Simulation summary

According to r2SCAN with a full core hole, an O atom (neighbours Ga at 1.97 Å (which has 4 O), Ga at 1.99 Å (4 O), Ga at 2.02 Å (4 O), Zn at 2.20 Å (5 O); 2.43 Å from the defect) at an O vacancy (charge +2; the missing O was bonded to 1 Ga and 2 Zn; nearest metals Zn at 1.9 Å, Ga at 2.1 Å, Zn at 2.6 Å, Zn at 2.8 Å and Zn at 3.3 Å) in amorphous form of InGaZnO4 (1 eV broadening, energy scale calibrated to ZnO's measured peak) (remark: not checked against measurements; a learned potential made the glass) has a X-ray absorption cross-section σ at O K-edge peak 1 of 3 of 1.56 Mb, a X-ray absorption cross-section σ at the 2nd of 3 O K-edge peaks of 0.69 Mb and a photoabsorption cross-section σ at the 3rd of 3 O K-edge peaks of 0.47 Mb.